Computed values

RPBE//r2SCAN+rVV10 predicts that the reaction O-AlMe(OiPr)* + O → O-AlMe(OCMe2)* + OH (hydrogen abstraction by a radical; following O-H* + AlMe2(OiPr) → O-AlMe(OiPr)* + CH4; the grafted Al is bonded to one O and one OH of the surface) on low-cristobalite SiO2(101) with 4.9 single silanol groups per square nanometre (in-plane supercell area 1.63 nm²) (remark: not checked against measurements) has a net reaction energy including product desorption, from separated reactants to separated products of -0.53 eV. optB88-vdW//rev-vdW-DF2 gives the reaction BO* → B* + O* on Ru/Si-terminated CsCl-type RuSi(110) (remark: not checked against measurements) a ΔE of reaction with adsorbates at infinite separation of 1.31 eV. r2SCAN+rVV10//rev-vdW-DF2 gives the reaction RuF* → Ru* + F* on Ru(0001) precovered with 9.8 NH per nm² (slab cell with a surface area of 1.02 nm²) (remark: this method puts whole depositions too far uphill; the layer rearranges into a higher form than its reference, and a lower one may exist) a ΔE of reaction with adsorbates at infinite separation of 0.82 eV. rev-vdW-DF2//r2SCAN+rVV10 predicts that the reaction CoCp2 → C10H9Co* + H* (by C-H scission; CoCp2 = bis(cyclopentadienyl)cobalt) at a full inhibitor layer of aniline (bound by aniline → C6H6N* + ½ H2; 5.4 per nm²), less one molecule per cell, on bare Cu(111) slab (in-plane cell area 1.48 nm²) (remark: not checked against measurements) has an energy of the adsorbed products relative to the separated reactants of 2.57 eV. rev-vdW-DF2 predicts that the reaction MoCp(CO)* → Mo(CO)* + (Cp)* on Mo(321) (remark: this method puts whole depositions too far uphill) has a ΔE of reaction with adsorbates at infinite separation of 0.10 eV. r2SCAN+rVV10 predicts that the etch step (*Si)2(*SiH)SiF + H2O2(g) → (*Si)2SiF(OH) + *SiH(OH) (H2O2 breaking the Si-Si dimer bond) on Si(100)-(2×1):H with one H on each dimer atom (1.18 nm² slab cell) (remark: not checked against measurements; other bonds change too) has a reaction energy relative to the separated reactants of -5.34 eV. optB88-vdW//rev-vdW-DF2 predicts that CH2NH* → CH2* + NH* on Co(0001) (remark: not checked against measurements) has a ΔE of reaction with adsorbates at infinite separation of -0.38 eV. HSE06-D3(BJ)//r2SCAN+rVV10 gives the reaction O-H* + Ru(EtCp)(NC4H4) → O-Ru(NC4H4)* + EtCpH (Ru(EtCp)(NC4H4) = (ethylcyclopentadienyl)(pyrrolyl)ruthenium) on amorphous Al2O3 with 7.2 OH per 100 Å² of surface (in-plane cell area 1.11 nm²) (remark: not checked against measurements; one patch of a glass that a learned potential made; the slab has a lower form) an energy of the adsorbed products relative to the separated reactants of 0.34 eV, a net reaction energy with reactants and products at infinite separation of 1.90 eV, an annealed-surface reaction energy, separated reactants to separated products of 1.49 eV and a gaseous product desorption energy of 1.56 eV. r2SCAN+rVV10//rev-vdW-DF2 predicts that the reaction BH2Cl* → BHCl* + H* on Rh(111) (remark: not checked against measurements; the slab's lower magnetic state isn't used) has a ΔE of reaction with adsorbates at infinite separation of 0.34 eV. rev-vdW-DF2//r2SCAN+rVV10 predicts that the reaction In (adatom) + Si (top layer) → In (top layer) + Si (adatom) (an adatom's exchange into the top layer) on clean Si(001)-(2×1) under −3.0% biaxial strain (in-plane supercell area 2.22 nm²) (remark: not checked against measurements) has an energy change of the reaction of 1.07 eV. RPBE//rev-vdW-DF2 predicts that the dissociation of adsorbed COH into adsorbed CO and H on W(110) (remark: not checked against measurements) has a ΔE of reaction with adsorbates at infinite separation of -0.63 eV. ωB97M-V//r2SCAN+rVV10 predicts that the reaction [C5H7O2]* + Hf(MeCp)2Me(OMe) → Me* + [C5H7O2]Hf(MeCp)2(OMe) (Hf(MeCp)2Me(OMe) = methoxo(methyl)bis(methylcyclopentadienyl)hafnium) at a full inhibitor layer of acetylacetone (enol) (bound by Hacac + NH2* → C5H7O2* + NH3; 3.4 per nm²), less one molecule per cell, on NH2/NH-terminated amorphous Si3N4 (4.3 NH2/nm², 4.3 NH/nm²) (in-plane cell area 1.16 nm²) (remark: not checked against measurements; its edge-sharing tetrahedra may be unusually reactive; one patch of a glass that a learned potential made; the slab has a lower form) has an energy of the adsorbed products relative to the separated reactants of -1.68 eV and a net reaction energy with reactants and products at infinite separation of -0.50 eV. r2SCAN on r2SCAN+rVV10 geometries predicts that the reaction Hf-O + HCl → Hf-Cl + H-O of one molecule with one Hf-O bond in a-HfSiO4 (attack at Hf in 6-fold O coordination, leaving O attached to 1 Si and 1 Hf with a bond angle of 164°, at one 2 Å bond selected for a low-energy TS) (remark: the same calculation in r2SCAN+rVV10 missed its lab check on reaction energies; a learned potential made the glass; other bonds change too; the search is unsure in glasses with a metal; the molecule falls apart with no barrier; the attacked bond doesn't fully break) has an energy change on reaction, starting from the free gas and the gas-free glass (negative when favoured) of -0.65 eV. rev-vdW-DF2 gives the reaction SiCl3N(C(CH3)(NCH3))(CH3)* → SiCl2N(C(CH3)(NCH3))(CH3)* + Cl* on Si-terminated IrSi(011) (axes b < a < c) (remark: not checked against measurements; a lower, chelated state may have been missed) a ΔE of reaction with adsorbates at infinite separation of -2.03 eV. r2SCAN+rVV10//rev-vdW-DF2 gives the reaction HCOOH* + Cl* → HCOO* + HCl* on Ni(111) (remark: not checked against measurements) a ΔE of reaction with adsorbates at infinite separation of 0.96 eV. optB88-vdW//rev-vdW-DF2 predicts that the loss of one H atom from adsorbed CHCNH2 to the Ni/Si-terminated NiSi(111) surface, leaving CCNH2* and H* (remark: not checked against measurements) has a ΔE of reaction with adsorbates at infinite separation of 0.32 eV. rev-vdW-DF2 predicts that the dissociation of adsorbed CH3NCH into adsorbed CH3N and CH on the Si-terminated C54 TiSi2(111) surface (remark: not checked against measurements) has a ΔE of reaction with adsorbates at infinite separation of -0.40 eV. r2SCAN+rVV10//rev-vdW-DF2 predicts that the reaction CH3NCH* → CH3N* + CH* on Al-terminated RuAl(100) (remark: not checked against measurements) has a ΔE of reaction with adsorbates at infinite separation of 0.66 eV. rev-vdW-DF2//r2SCAN+rVV10 predicts that the reaction O-[C3H9Si]* + Hf(NMe2)4 → O-Hf(NMe2)3* + [C3H9Si]NMe2 (Hf(NMe2)4 = tetrakis(dimethylamido)hafnium) at a full inhibitor layer of (diethylamino)trimethylsilane (bound by SiMe3(NEt2) + H* → SiC3H9* + C4H11N; 2.5 per nm²), less one molecule per cell, on amorphous HfO2 with 6.7 OH per 100 Å² of surface (in-plane cell area 1.19 nm²) (remark: not checked against measurements; one patch of a glass that a learned potential made; other bonds change too) has an energy of the adsorbed products relative to the separated reactants of -1.12 eV and a net reaction energy with reactants and products at infinite separation of -0.42 eV. optB88-vdW//rev-vdW-DF2 predicts that the loss of one F atom from adsorbed Ti(NH)F to the N/Ti-terminated TiN(100) surface, leaving Ti(NH)* and F* (remark: this method puts whole depositions too far uphill) has a ΔE of reaction with adsorbates at infinite separation of 1.42 eV. RPBE//rev-vdW-DF2 gives the reaction MoO2I2* → MoOI2* + O* on Si-terminated hexagonal MoSi2(10-11) (remark: this method puts whole depositions too far uphill) a ΔE of reaction with adsorbates at infinite separation of -0.64 eV. HSE06-D3(BJ)//r2SCAN+rVV10 predicts that the reaction N-H* + RuCpEt(CO)2 → N-Ru(C5H5)(CO)2* + C2H6 (RuCpEt(CO)2 = dicarbonyl(cyclopentadienyl)(ethyl)ruthenium) on AlN(0001) with every outermost Al atom capped, 75% by NH2 and 25% by NH3 (in-plane cell area 1.00 nm²) (remark: not checked against measurements; the polar slab has an unscreened field) has an energy of the adsorbed products relative to the separated reactants of 0.13 eV, a net reaction energy with reactants and products at infinite separation of 0.47 eV and a gaseous product desorption energy of 0.34 eV. rev-vdW-DF2 gives the reaction Ir(cod)* + O* → Ir* + cyclo[CH(O)CH2CH2CHCHCH2CH2CH]* on Ir(211) (cod: 1,5-cyclooctadiene) (remark: this method puts whole depositions too far uphill) a ΔE of reaction with adsorbates at infinite separation of 1.05 eV.